Calculated properties

## Hf2Ta3C5 in Immm, no. 71, (010) surface plane, 4.5 Å film
WC results
calculated band gap: 0.0 eV

## rutile CrO2 in P42/mnm, no. 136, (100) surface plane, 11.0 Å film
DFT-PBE results
magnetic moment: 0.7 μB/atom

## 1T-PtS2
GLLB-SC results
calculated band gap: 0.3 eV
observed: band gap = 0.95 eV

## GaSn in P63/mmc, no. 194, (10-10) surface plane, 15.3 Å film
DFT-PBE results
work function: 4.1 eV